First-principles data

bixbyite In2O3 (Ia-3, No. 206) by r²SCAN → high-frequency dielectric constant ε∞ (r2SCAN) 4.32; vs experimental value: electronic permittivity 4.5
Sr(PF6)2 (P-4m2, No. 115) by r²SCAN+rVV10 → mean atomic volume 14 Å³ per atom
Li5Pd8Bi3 (Pm-3m, No. 221) by r²SCAN+rVV10 → formation enthalpy -0.4 eV per atom
tetragonal BaSnF4 by r²SCAN+rVV10 → mean atomic volume 17 Å³ per atom
Ba2Pd (Fm-3m), (331) surface by r²SCAN+rVV10 → specific surface energy 0.5 J m⁻²
Y5Ni2In (I4/mcm, No. 140) by r²SCAN → crystallographic density Dx 5.65 g/cm3, formation energy ΔEcp relative to the most competing phases 31 meV atom⁻¹, atomisation energy per atom 4.40 eV per atom
RbNa2Bi (Fm-3m, No. 225) by r²SCAN+rVV10 → mean atomic volume 31 Å³ per atom
Tl4SiO4(110) surface (I-4, No. 82) by HSE06, with the vacuum from r²SCAN → HSE06 ionization potential 5.36 eV, electron affinity (EA) from the HSE06 hybrid functional 2.39 eV